We ran PBEsol on Ti2ZrScN5 in Cm, No. 8 and found that its density is 4.88 g/cm³.

We ran PBE on NaKTe in Pnma, No. 62 and found that its density is 3.01 g/cm³, its energy above competing phases is -27 meV/atom and its cohesive energy is 2.47 eV/atom.

When Sr2Mn5As4F2 in P-4m2 is calculated with r²SCAN (remark: the magnetic order is undecided), the largest atomic moment is 4.24 μB, the magnetisation is 0.23 T and the lead of parallel spins over the best other order is -431 meV per magnetic atom.

We ran r2SCAN+D4 on PSBr7 in C2/m, No. 12 and found that its volume is 38.7 Å³ per atom.

When SnHg2Se4 in Pmn21, No. 31 is calculated with r2SCAN+rVV10, the shear modulus is 13.6 GPa and the Young's modulus is 35.5 GPa.

When Ti3Li4O8 in F222, No. 22 is calculated with r2SCAN+U, the density is 3.52 g/cm³.

We ran r²SCAN on SnZnOsTi in F-43m, No. 216 and found that its density is 11.01 g/cm³, its energy above competing phases is 283 meV/atom and its cohesive energy is 4.51 eV/atom.

We ran r2SCAN+rVV10 on FeTeO3F in P21/c, No. 14 and found that its largest atomic moment is 3.88 μB, its magnetisation is 0.00 T and its lead of parallel spins over the best other order is -35 meV per magnetic atom.